Calculations on strontium orthoplumbate (I4/mmm, #139) with vdW-DF-C09 yield a θD from the mean sound velocity of 378.2 K.

With PBEsol, we obtain for Zr2Ag2Ga3Sn (Fmmm, #69) a θD from the mean sound velocity of 325.5 K.